DFT results

At the LAK on r2SCAN geometries level, an O atom (bonded to 2 Ga and 1 Zn; 2.68 Å from the defect) at interstitial H (charge +1; as a hydroxyl; nearest metals Zn at 2.5 Å, Ga at 2.6 Å, Zn at 2.6 Å, In at 2.6 Å and In at 2.8 Å) in InGaZnO₄ in a low-density amorphous state at 4.75 g/cm³ (remark: such values missed their lab check; a learned potential made the glass; the sign means little, as η is near 1) shows a quadrupole coupling C_Q of ¹⁷O of 4.38 MHz. At the HSE06 on r2SCAN geometries level, an O atom (bonded to 2 Ga and 1 Zn at 1.82 to 2.00 Å) in amorphous In-Ga-Zn oxide (In:Ga:Zn = 1:4:1) (defect-free, quenched sample 1) (remark: such values missed their lab check; a learned potential made the glass) shows a quadrupole coupling C_Q of ¹⁷O of 5.28 MHz. According to LAK on r2SCAN geometries, an O atom (bonded to 2 In and 1 Ga at 1.83 to 2.21 Å) in a-InGaZnO (In:Ga:Zn = 1:1:2) (sample 6, generated by quenching, no defect introduced) (remark: such values missed their lab check; a learned potential made the glass) has a quadrupole coupling C_Q of ¹⁷O of 5.26 MHz. At the LAK on r2SCAN geometries level, an O atom (bonded to 1 In, 1 Ga and 2 Zn; 2.52 Å from the defect) at interstitial H (charge -1; as a hydroxyl; nearest metals Ga at 2.3 Å, Ga at 2.4 Å, Zn at 2.6 Å, Zn at 2.6 Å and Zn at 2.6 Å) in a-InGaZnO (In:Ga:Zn = 2:1:1) (remark: such values missed their lab check; a learned potential made the glass; it may ionize in a larger cell; metals trap two of the electrons, and in HSE06 such forms are almost never as stable as charge +1) shows a quadrupole coupling C_Q of ¹⁷O of 2.34 MHz. At the HSE06 on r2SCAN geometries level, an O atom (bonded to 1 In and 2 Ga; 3.54 Å from the defect) at an O vacancy (charge 0; the missing O was bonded to 2 In and 1 Ga; nearest metals In at 1.8 Å, In at 2.3 Å, Ga at 3.0 Å, Ga at 3.1 Å and Ga at 3.3 Å) in amorphous oxide of In and Ga in the atomic ratio 1:1 (remark: such values missed their lab check; a learned potential made the glass) shows a quadrupole coupling C_Q of ¹⁷O of 6.14 MHz. At the LAK on r2SCAN geometries level, an O atom (bonded to 3 In and 1 Zn at 1.98 to 2.33 Å) in amorphous oxide of In and Zn in the atomic ratio 1:1 (sample 2, generated by quenching, no defect introduced) (remark: such values missed their lab check; a learned potential made the glass) shows a quadrupole coupling C_Q of ¹⁷O of -2.45 MHz. At the r2SCAN meta-GGA level, an O atom (bonded to 2 In and 1 Zn at 2.05 to 2.22 Å) in a-InGaZnO (In:Ga:Zn = 1:3:2) (sample 7, generated by quenching, no defect introduced) (remark: such values missed their lab check; a learned potential made the glass) shows a quadrupole coupling C_Q of ¹⁷O of 5.32 MHz and a field-gradient asymmetry η of 0.59. According to r2SCAN meta-GGA, an O atom (bonded to 4 In at 2.11 to 2.32 Å) in a-InGaZnO (In:Ga:Zn = 5:1:6) (sample 1, generated by quenching, no defect introduced) (remark: such values missed their lab check; a learned potential made the glass) has a quadrupole coupling C_Q of ¹⁷O of -2.52 MHz and a field-gradient asymmetry η of 0.57. At the HSE06 on r2SCAN geometries level, an O atom (bonded to 2 In and 2 Ga; 3.98 Å from the defect) at interstitial H (charge -1; as H on metal; nearest metals Ga at 1.8 Å, In at 1.9 Å, In at 2.7 Å, Ga at 2.9 Å and Ga at 3.4 Å) in amorphous oxide of In and Ga in the atomic ratio 1:2 (remark: such values missed their lab check; a learned potential made the glass; usually not the lowest form at this charge) shows a quadrupole coupling C_Q of ¹⁷O of 1.85 MHz. At the LAK on r2SCAN geometries level, an O atom (bonded to 4 Zn; to 1 In and 3 Zn without the defect; 3.00 Å from the defect) at an O vacancy holding one H (charge -1; as H on metal; the missing O was bonded to 1 Ga and 3 Zn; nearest metals Ga at 1.7 Å, Zn at 2.0 Å, Zn at 2.5 Å, Zn at 2.6 Å and Zn at 3.3 Å) in a-InGaZnO (In:Ga:Zn = 1:1:4) (remark: such values missed their lab check; a learned potential made the glass; it may ionize in a larger cell; metals trap two of the electrons, and in HSE06 such forms are almost never as stable as charge +1; includes a lasting rearrangement of the glass) shows a quadrupole coupling C_Q of ¹⁷O of 3.15 MHz. According to HSE06 on r2SCAN geometries, an O atom (bonded to 1 In and 3 Zn at 1.94 to 2.13 Å) in amorphous In-Ga-Zn oxide (In:Ga:Zn = 3:1:2) (defect-free, quenched sample 4) (remark: such values missed their lab check; a learned potential made the glass) has a quadrupole coupling C_Q of ¹⁷O of -1.87 MHz. At the r2SCAN meta-GGA level, an O atom (bonded to 1 In and 3 Zn at 1.95 to 2.25 Å) in amorphous oxide of In and Zn in the atomic ratio 1:3 (sample 2, generated by quenching, no defect introduced) (remark: such values missed their lab check; a learned potential made the glass) shows a quadrupole coupling C_Q of ¹⁷O of -1.27 MHz and a field-gradient asymmetry η of 0.83.